First-principles data

Calculations on Mg$_{2}$SnSiN$_{4}$ [Ama2, no. 40] with PBEsol yield a volume per atom of 12 A^3/atom.